DFT results

| Crystal | Space group | Functional | Total magnetic moment per atom [Bohr magnetons per atom] |
|---|---|---|---|
| CuClF10 | P21/c | r2SCAN+rVV10 | 0.00 |
| perovskite scandium chromite | - | r2SCAN+U | 0.00 |